Computed values

According to r2SCAN, AlP(001) with a CuGa2 overlayer has a γ_int of 0.77 J/m^2.
According to r2SCAN, Si(001) with a CoSi2 overlayer, with segregated H has a γ_int of 1.17 J/m^2.
According to r2SCAN, diamond(001) with a Rh2P overlayer has a γ_int of 4.62 J/m^2.
According to r2SCAN, β-Ga2O3(001) with a Zr3Si2 overlayer has a γ_int of -2.22 J/m^2.
According to r2SCAN, SiGe(001) with a RuZn3 overlayer has a γ_int of 0.50 J/m^2.
According to r2SCAN, La2Ni3 on ZnS(001) has a γ_int of -2.31 J/m^2.
According to r2SCAN, β-Ga2O3(100) with a MoNi4 overlayer has a γ_int of 2.39 J/m^2.
At the r2SCAN level, GaN(000-1) with an YRh overlayer shows a γ_int of 0.90 J/m^2.
At the r2SCAN level, MoRh3 on SiGe(001) shows a γ_int of -0.38 J/m^2.
According to r2SCAN, ZnO(000-1) with a Zr3Co overlayer has a γ_int of -4.80 J/m^2.
At the r2SCAN level, 3C-SiC(001) with a ScIr overlayer shows a γ_int of 1.25 J/m^2.
At the r2SCAN level, Si(001) with a LaSi overlayer, with segregated Au shows a γ_int of 0.37 J/m^2.
According to r2SCAN, O-terminated diamond(110) with a MgAg overlayer has a γ_int of -1.18 J/m^2.
According to r2SCAN, ZnO(000-1) with an AuGa overlayer has a γ_int of 0.69 J/m^2.
At the r2SCAN level, c-BN(001) with a MoSi2 overlayer shows a γ_int of 4.83 J/m^2.
According to r2SCAN, TiNi on GaN(0001) has a γ_int of -0.76 J/m^2.